Calculated properties

With B2GP-PLYP-D3(BJ)//ωB97X-D3(BJ), we obtain for the gas-phase ion-pair formation e⁻ + ScCl3(NMe3) → ScCl2(NMe3)⁺ + Cl⁻ + e⁻ (remark: not checked against measurements) a 0 K thermochemical limit for the reaction of 7.79 eV.
Calculations on the gas-phase ion-pair formation e⁻ + LaH(iPr)2 → LaH(iPr)⁺ + iPr⁻ + e⁻ with ωB97M-V//ωB97X-D3(BJ) (remark: not checked against measurements) yield a 0 K thermochemical limit for the reaction of 7.74 eV.
Calculations on the gas-phase ion-pair formation e⁻ + ZrF(NMe2)2 → ZrF(NMe2)⁻ + NMe2⁺ (rearranged) + e⁻ with PBE0-D3(BJ)//ωB97X-D3(BJ) (remark: not checked against measurements) yield a 0 K thermochemical limit for the reaction of 9.24 eV.
Calculations on the gas-phase dissociative ionization e⁻ + ScH(NMe2)2 → ScH(NMe2)⁺ + NMe2 + 2 e⁻ with B2GP-PLYP-D3(BJ)//ωB97X-D3(BJ) (remark: not checked against measurements) yield a 0 K thermochemical limit for the reaction of 9.74 eV.
Calculations on the gas-phase ion-pair formation e⁻ + AsMe2(OiPr) → AsMe2⁻ + OiPr⁺ (rearranged) + e⁻ with PBE0-D3(BJ)//ωB97X-D3(BJ) (remark: not checked against measurements) yield a 0 K thermochemical limit for the reaction of 8.05 eV.
Calculations on the gas-phase ion-pair formation e⁻ + MoF5(SMe) → MoF5⁻ + SMe⁺ (rearranged) + e⁻ with ωB97M-V//ωB97X-D3(BJ) (remark: not checked against measurements; far from the other functionals) yield a 0 K thermochemical limit for the reaction of 5.59 eV.
With B2GP-PLYP-D3(BJ)//ωB97X-D3(BJ), we obtain for the gas-phase dissociative ionization e⁻ + MgCpPh → MgCp + Ph⁺ + 2 e⁻ (remark: not checked against measurements) a 0 K thermochemical limit for the reaction of 11.37 eV.
Calculations on the gas-phase dissociative electron attachment e⁻ + TeMe(OSiMe3) → Te(OSiMe3)⁻ + CH3 with B2GP-PLYP-D3(BJ)//ωB97X-D3(BJ) (remark: not checked against measurements) yield a 0 K thermochemical limit for the reaction of 0.22 eV.
Calculations on the gas-phase dissociative electron attachment e⁻ + VEt3(OH) → VEt2(OH) + C2H5⁻ with ωB97M-V//ωB97X-D3(BJ) (remark: not checked against measurements) yield a 0 K thermochemical limit for the reaction of 2.16 eV.
Calculations on the gas-phase dissociative electron attachment e⁻ + Mo(CO)5(py) → Mo(CO)5⁻ + pyridine (py: pyridine) with ωB97M-V//ωB97X-D3(BJ) (remark: not checked against measurements) yield a 0 K thermochemical limit for the reaction of -0.43 eV.
With r2SCAN-D4//ωB97X-D3(BJ), we obtain for the gas-phase dissociative ionization e⁻ + SbCl2(NEtMe) → SbCl2 + NEtMe⁺ (rearranged) + 2 e⁻ (remark: not checked against measurements) a 0 K thermochemical limit for the reaction of 7.53 eV.
Calculations on the gas-phase ion-pair formation e⁻ + PMe2(tBu) → PMe2⁻ + tBu⁺ + e⁻ with PBE0-D3(BJ)//ωB97X-D3(BJ) (remark: not checked against measurements) yield a 0 K thermochemical limit for the reaction of 8.87 eV.